crystal & functional & remark & ideal work of separation [J m⁻²] & min(W_sep, 2γ_metal) [J m⁻²] & Young–Dupré contact angle [degrees] \\
\hline
Ag(111) on K-ended KMgF3(001) (cubic perovskite structure) & r2SCAN+rVV10 & this method failed a lab check: a work of adhesion's change between two substrates & 0.31 & 0.31 & 138 \\